Calculated properties

When TlInS₂ [I4/mcm, No. 140] is calculated with r2SCAN meta-GGA (remark: doubtful: it includes the strain energy of another functional's geometry), the relative energy vs. the R3̄m polymorph is 18.48 meV per atom.